Computed values

compound & case & theory & remark & stable charge state at the VBM of amorphous Al$_2$O$_3$ [e] & stable charge state with the Fermi level at the conduction band minimum of a-Al$_2$O$_3$ [e] \\
\hline
near-interfacial H_i defect in an a-Al$_2$O$_3$/a-SiO$_2$ stack & 5.1 Å deep in the amorphous SiO$_2$ measured from interface #1, number of bonds: 1 to O for charge +1 e, 1 to Si for charge -1 e & HISS & one site in one model; shallow levels aren't counted; its depth differs with its charge & 1 & -1 \\